First-principles data

At the r2SCAN+rVV10 level, C28H24N6 (space group P-1, triclinic) shows a 2p-projected electron count per C site in the occupied bands of 2.8, a centre of gravity of the occupied C 2p states with respect to the top of the valence band of -4.97 eV, a 1s-projected electron count per H site in the occupied bands of 0.7, a centre of gravity of the occupied H 1s states with respect to the top of the valence band of -5.66 eV, a 2p-projected electron count per N site in the occupied bands of 3.5 and a centre of gravity of the occupied N 2p states with respect to the top of the valence band of -4.18 eV. At the r2SCAN level, In3Fe2Sr (space group Cmcm, orthorhombic) shows a 3d-projected electron count per Fe site in the occupied bands of 6.7, a normalized first moment of the occupied Fe 3d projected density of states about EF of -2.61 eV, a 5s-projected electron count per In site in the occupied bands of 1.2, a normalized first moment of the occupied In 5s projected density of states about EF of -6.01 eV, a 5p-projected electron count per In site in the occupied bands of 2.6 and a normalized first moment of the occupied In 5p projected density of states about EF of -2.79 eV. At the r2SCAN level, Ti3Ta2Mo3 (space group Immm) shows a 3d-projected electron count per Ti site in the occupied bands of 2.8, a normalized first moment of the occupied Ti 3d projected density of states about EF of -1.43 eV, a 5d-projected electron count per Ta site in the occupied bands of 4.0, a normalized first moment of the occupied Ta 5d projected density of states about EF of -1.91 eV, a 4d-projected electron count per Mo site in the occupied bands of 5.5 and a normalized first moment of the occupied Mo 4d projected density of states about EF of -1.77 eV. At the r2SCAN+U+rVV10 level, CsKVBr6 (space group Cm) shows a 5p-projected electron count per Cs site in the occupied bands of 6.0, a centre of gravity of the occupied Cs 5p states with respect to the top of the valence band of -6.72 eV, a 3p-projected electron count per K site in the occupied bands of 6.0, a centre of gravity of the occupied K 3p states with respect to the top of the valence band of -12.62 eV, a 3d-projected electron count per V site in the occupied bands of 3.4 and a centre of gravity of the occupied V 3d states with respect to the top of the valence band of -2.44 eV. According to r2SCAN, CaGa3CmO7 (space group P21, monoclinic) has a 4s-projected electron count per Ga site in the occupied bands of 0.5, a centre of gravity of the occupied Ga 4s states with respect to the top of the valence band of -5.51 eV, a 4p-projected electron count per Ga site in the occupied bands of 0.8, a centre of gravity of the occupied Ga 4p states with respect to the top of the valence band of -3.39 eV, a per-atom curium 6d orbital population (occupied states) of 1.1 and a centre of the filled Cm 6d band with respect to the valence band maximum of -2.72 eV. At the r2SCAN+U level, NiZnNa2F6 (space group P21/c, monoclinic) shows a 3d-projected electron count per Zn site in the occupied bands of 10, a centre of gravity of the occupied Zn 3d states with respect to the top of the valence band of -3.40 eV, a 3d-projected electron count per Ni site in the occupied bands of 8.1, a centre of gravity of the occupied Ni 3d states with respect to the top of the valence band of -1.78 eV, a 2p-projected electron count per F site in the occupied bands of 5.8 and a centre of gravity of the occupied F 2p states with respect to the top of the valence band of -3.04 eV. At the r2SCAN level, Rh3Tl2LiF12 (space group R-3m, rhombohedral) shows a 6s-projected electron count per Tl site in the occupied bands of 1.9, a centre of gravity of the occupied Tl 6s states with respect to the top of the valence band of -3.25 eV, a 6p-projected electron count per Tl site in the occupied bands of 0.3, a centre of gravity of the occupied Tl 6p states with respect to the top of the valence band of -3.75 eV, a 4d-projected electron count per Rh site in the occupied bands of 7.1 and a centre of gravity of the occupied Rh 4d states with respect to the top of the valence band of -2.12 eV. According to r2SCAN, MnZrAs (space group I4/mmm, tetragonal) has a 4p-projected electron count per As site in the occupied bands of 3.9 and a normalized first moment of the occupied As 4p projected density of states about EF of -4.61 eV. At the r2SCAN level, Cu6Au (space group R-3m) shows a 3d-projected electron count per Cu site in the occupied bands of 9.8, a normalized first moment of the occupied Cu 3d projected density of states about EF of -2.83 eV, a 5d-projected electron count per Au site in the occupied bands of 9.7 and a normalized first moment of the occupied Au 5d projected density of states about EF of -5.21 eV. According to r2SCAN+U, VCuFrF6 (space group Imma, orthorhombic) has a 3d-projected electron count per Cu site in the occupied bands of 9.1, a centre of gravity of the occupied Cu 3d states with respect to the top of the valence band of -2.74 eV, a 3d-projected electron count per V site in the occupied bands of 2.9, a centre of gravity of the occupied V 3d states with respect to the top of the valence band of -2.56 eV, a 2p-projected electron count per F site in the occupied bands of 5.7 and a centre of gravity of the occupied F 2p states with respect to the top of the valence band of -5.08 eV. At the r2SCAN+rVV10 level, C5H7N2O3PZn (space group P21/c, monoclinic) shows a 2p-projected electron count per O site in the occupied bands of 5.1, a centre of gravity of the occupied O 2p states with respect to the top of the valence band of -3.55 eV, a 2p-projected electron count per N site in the occupied bands of 3.9, a centre of gravity of the occupied N 2p states with respect to the top of the valence band of -5.23 eV, a 1s-projected electron count per H site in the occupied bands of 0.7 and a centre of gravity of the occupied H 1s states with respect to the top of the valence band of -6.29 eV. According to r2SCAN, Zn9Ni4Sc11 (space group Cmmm, orthorhombic) has a 3d-projected electron count per Sc site in the occupied bands of 2.1, a normalized first moment of the occupied Sc 3d projected density of states about EF of -1.65 eV, a 3d-projected electron count per Ni site in the occupied bands of 8.9, a normalized first moment of the occupied Ni 3d projected density of states about EF of -2.18 eV, a 3d-projected electron count per Zn site in the occupied bands of 9.9 and a normalized first moment of the occupied Zn 3d projected density of states about EF of -7.12 eV. According to r2SCAN+U+rVV10, CrKCs2Br6 (space group Fm-3m, cubic) has a 4p-projected electron count per Br site in the occupied bands of 5.6 and a centre of gravity of the occupied Br 4p states with respect to the top of the valence band of -1.31 eV. According to r2SCAN, Mn5VNb4 (space group P4/mmm, tetragonal) has a 4d-projected electron count per Nb site in the occupied bands of 4.3, a normalized first moment of the occupied Nb 4d projected density of states about EF of -2.72 eV, a 3d-projected electron count per V site in the occupied bands of 3.9, a normalized first moment of the occupied V 3d projected density of states about EF of -1.90 eV, a 3d-projected electron count per Mn site in the occupied bands of 5.9 and a normalized first moment of the occupied Mn 3d projected density of states about EF of -2.16 eV. At the r2SCAN+rVV10 level, InPbSe2 (space group Cm, monoclinic) shows a 4p-projected electron count per Se site in the occupied bands of 4.5 and a centre of gravity of the occupied Se 4p states with respect to the top of the valence band of -2.97 eV. At the r2SCAN level, PtNi5 (space group Cmmm, orthorhombic) shows a 3d-projected electron count per Ni site in the occupied bands of 8.8, a normalized first moment of the occupied Ni 3d projected density of states about EF of -2.29 eV, a 5d-projected electron count per Pt site in the occupied bands of 9.1 and a normalized first moment of the occupied Pt 5d projected density of states about EF of -4.07 eV.